compound & symmetry & case & functional & workfunction [eV] \\
\hline
N$_3$Ti$_4$(100) surface & No. 139 & film 6.3 angstroms in thickness & DFT-PBEsol & 3.0 \\
MoNb$_2$Ti$_4$(001) surface & No. 2 & film 12.1 angstroms in thickness & DFT-PBEsol & 4.0 \\
Ni$_8$Ta$_5$(10$\bar{1}$1) surface & No. 166 & film 12.2 angstroms in thickness & DFT-r2SCAN & 4.6 \\
ZrAg4 & Immm & (001) surface, 14.5 Å film & DFT-PBEsol & 3.6 \\
SrPdNiZn & R3m & (11-20) surface, 4.3 Å film & N12 & 3.4 \\
CaPd2Au4 & I4/mmm & (101) surface, 12.7 Å film & DFT-HSE06 & 4.8 \\
ScSeTe(010) surface & No. 63 & film 21.7 angstroms in thickness & DFT-r2SCAN & 6.4 \\
InS$_2$Te(11$\bar{2}$0) surface & No. 166 & film 5.7 angstroms in thickness & DFT-HSE06 & 4.5 \\
Cu$_7$Nb$_6$(10$\bar{1}$1) surface & No. 166 & film 12.6 angstroms in thickness & optB88-vdW & 4.2 \\
NbRu2Al & P4/mmm & (110) surface, 8.7 Å film & r2SCAN+rVV10 & 4.6 \\
HfNb2CN2 & I4mm & (110) surface, 6.7 Å film & DFT-r2SCAN & 2.8 \\
Ga$_2$LaZn$_5$(100) surface & No. 71 & film 10.1 angstroms in thickness & DFT-HSE06 & 4.1 \\
AlGa$_2$Sr$_2$(010) surface & No. 12 & film 6.9 angstroms in thickness & DFT-PBEsol & 3.1 \\
Ir$_3$Ni$_7$(110) surface & No. 12 & film 10.4 angstroms in thickness & DFT-HSE06 & 4.9 \\
CoFe$_6$(110) surface & No. 139 & film 9.9 angstroms in thickness & DFT-r2SCAN & 4.9 \\
N$_2$ScZr(11$\bar{2}$0) surface & No. 166 & film 11.2 angstroms in thickness & BEEF-vdW & 2.9 \\
Ag$_4$Mg$_5$Pd(110) surface & No. 123 & film 9.2 angstroms in thickness & rev-vdW-DF2 & 4.1 \\
CuNiZr$_2$(010) surface & No. 11 & film 4.1 angstroms in thickness & r2SCAN+rVV10 & 4.0 \\
VCl3 & P-31m & sheet, 1 layer & rVV10 & 6.1 \\
In$_2$Rh$_2$Sn(10$\bar{1}$0) surface & No. 164 & film 7.7 angstroms in thickness & DFT-r2SCAN & 4.5 \\
LaSb$_2$Ti(100) surface & No. 129 & film 12.7 angstroms in thickness & DFT-r2SCAN & 3.7 \\
Au$_4$Mg$_3$Y$_2$(10$\bar{1}$0) surface & No. 164 & film 4.1 angstroms in thickness & r2SCAN+D3(BJ) & 3.1 \\
CaF$_6$In(001) surface & No. 225 & film 12.9 angstroms in thickness & vdW-DF3-opt1 & 9.8 \\
VRu3 & Pm-3m & (111) surface, 8.7 Å film & rMS-RPBEl & 4.6 \\